Computed values

compound	system	functional	remark	result
bare (101̄0) face of GaN	C atom (in C5HF6O2; bonded to 3 F and C; C-F 1.31 to 1.47 Å, C-C 1.50 Å) of reacted hexafluoroacetylacetone (enol) (split into C5HF6O2 (on Ga and N) and H (on N)), surface coverage 1.01 nm⁻²	r2SCAN ΔSCF on r2SCAN+rVV10 geometries	not checked against measurements; other products may be lower	initial-state part of the C 1s shift (relative to C bonded to 3 F and C in gaseous Hhfac, 1.34, 1.34, 1.34 and 1.52 Å from its heavy neighbours) -0.08 eV
hydroxylated α-cristobalite SiO₂(101) (single silanols, 4.9 OH/nm²)	C atom (in C4H9O2Sb; bonded to 2 H, O and C) of the adsorbed product of the step O-Sb(OEt)2* + H → O-Sb(OEt)(OCHMe)* + H2 (earlier: Sb(OEt)3 binds at O-H and loses OEt as EtOH), surface coverage 0.61 nm⁻²	r2SCAN ΔSCF on r2SCAN+rVV10 geometries	not checked against measurements; the product may have lower forms	initial-state part of the C 1s shift (relative to C bonded to 2 H, O and C in gaseous Sb(OEt)3) 0.69 eV
uncovered (111) face of copper	C atom (bonded to N and 3 C) of intact adsorbed tBuNH2, surface coverage 1.14 nm⁻²	r2SCAN ΔSCF on r2SCAN+rVV10 geometries	not checked against measurements	initial-state part of the C 1s shift (relative to C bonded to N and 3 C in gaseous tBuNH2, after adding the adsorbate-free surface's work function) 1.79 eV
clean monoclinic ZrO₂(1̄11) slab	C atom (bonded to 2 C and 2 Co) of intact adsorbed dicobalt hexacarbonyl tert-butylacetylene, surface coverage 0.75 nm⁻²	r2SCAN ΔSCF on r2SCAN+rVV10 geometries	not checked against measurements; at best metastable, as a reacted form is lower	initial-state part of the C 1s shift (relative to C bonded to 2 C and 2 Co in gaseous CCTBA) -0.43 eV
bare Rh(111)	C atom (in C6H18HfN3; bonded to 3 H and N; C-N 1.45 Å) of the adsorbed product of the step Hf(NMe2)4 → Hf(NMe2)3* + NMe2*, coverage 1.01 per nm²	r2SCAN ΔSCF on r2SCAN+rVV10 geometries	not checked against measurements; the product may have lower forms	initial-state part of the C 1s shift (relative to C bonded to 3 H and N in gaseous Hf(NMe2)4, a mean over 8 such atoms, after adding the adsorbate-free surface's work function) 1.56 eV
uncovered (111) face of palladium	C atom (in C6H18N3Si; bonded to 3 H and N; 4.7 Å above the adsorbate-free surface's top heavy atom; one of 5 alike) of reacted SiH(NMe2)3 (split into C6H18N3Si (on Pd) and H (on Pd)), surface coverage 0.95 nm⁻²	r2SCAN ΔSCF on r2SCAN+rVV10 geometries	not checked against measurements; other products may be lower	initial-state part of the C 1s shift (relative to C bonded to 3 H and N in gaseous SiH(NMe2)3, after adding the adsorbate-free surface's work function) 1.81 eV
clean Si₀.₅Ge₀.₅(100)-p(2×2) with buckled dimers	C atom (bonded to 2 H, O and C) of intact adsorbed EtOH, surface coverage 0.82 nm⁻²	r2SCAN ΔSCF on r2SCAN+rVV10 geometries	not checked against measurements; one random arrangement of the alloy	initial-state part of the C 1s shift (relative to C bonded to 2 H, O and C in gaseous EtOH) 2.03 eV